[r2SCAN molecular dynamics] initially bare Mo(110), then modified (added S: 4.8 per nm²), recoil ejection of MoS from the surface, kick along the outward normal to the group MoS as a whole with ligands that it shared with its neighbours, which has 10 Mo-Mo, 1 Mo-S and 2 S-Mo bonds to the surface and whose Mo lies 1.74 Å below the highest atom, 0.84 nm² cell at 0 K (remark: this method missed its lab check on differences between elements' cohesive energies; it probably has to squeeze past another atom; the threshold for a recoil of one of its atoms alone could be quite different): threshold recoil energy = 10.9 eV, ratio of the threshold recoil energy to the frozen-atom removal energy = 1.07
[r2SCAN+rVV10] EtSH adsorbed on fluorinated hexagonal La2O3(0001), with 15.0 F per nm², 0.83 intact molecules per nm² (remark: one of several forms of this termination; the surface is metastable, as it has a lower form): net Bader charge on the adsorbate = 0.08 e, vacuum level shift on adsorption = -0.53 eV
[rev-vdW-DF2//r2SCAN+rVV10] initially clean rutile SnO2(110) with 2.3 O atoms per nm² each replaced by 2 Br atoms, lateral cell area of 1.29 nm² (remark: sensitive to the slab's thickness): shift of the vacuum level from the unmodified surface (against the potential deep in the slab) = 0.03 eV
[r2SCAN+rVV10] ZrO2 in the tetragonal P42/nmc structure with Y replacing 3.12% of the cations and H replacing 1.56% of the anions, zero stress, one Zr31YO63H special quasirandom structure (SQS) (remark: not checked against measurements): mean optical permittivity = 5.09
[DFT-r2SCAN] In-Ga-O in the amorphous phase (In:Ga at. ratio 1:5), O atom (bonded to 1 In and 2 Ga; to 2 Ga without the defect; 3.09 Å from the defect) at interstitial H (charge -1; as a hydroxyl; nearest metals Ga at 2.4 Å, In at 2.6 Å, Ga at 2.6 Å, Ga at 2.9 Å and In at 3.2 Å) (remark: not checked against measurements; a learned potential made the glass; metals trap two of the electrons, and in HSE06 such forms are almost never as stable as charge +1; includes a lasting rearrangement of the glass; without the cell's charged background, about 0.2 eV higher per unit of positive charge; with the core hole its sign may differ): initial-state O 1s binding-energy shift (relative to its element's mean in the defect-free film) = -0.22 eV, initial-state O 1s binding-energy shift (relative to the same atom without the defect) = 1.07 eV
[RPBE on rescaled r2SCAN geometries] HfB2 [P6/mmm], N trapped at a vacancy of Hf, N next to 2 B, including the vacancy's formation, N taken from NH3 with release of H2, removed Hf referred to the pure element (remark: not checked against measurements): solution energy (without zero-point energy) = 8.08 eV, solution energy (with zero-point energy from r2SCAN) = 7.67 eV
[HSE06 on r2SCAN geometries] In-Zn-O in the amorphous phase (In:Zn at. ratio 2:1), O atom (bonded to 4 In; 2.57 Å from the defect) at an O vacancy holding two H (charge 0; as two H on metals; the missing O was bonded to 4 In; nearest metals In at 1.9 Å, In at 2.1 Å, In at 2.4 Å, In at 2.6 Å and In at 3.4 Å) (remark: such values missed their lab check; a learned potential made the glass): quadrupole coupling C_Q of ¹⁷O = 1.92 MHz
[r2SCAN+rVV10] 180° DW on (10-10) in wurtzite-type Ga0.833La0.167N, inversion domain boundary of zigzag IDB* type, one randomly generated alloy arrangement with 216 sites: mean bond length of Ga (inside a domain) = 1.972 Å, mean bond length of La (inside a domain) = 2.383 Å, mean bond length of Ga (at the wall) = 1.965 Å, mean bond length of La (at the wall) = 2.390 Å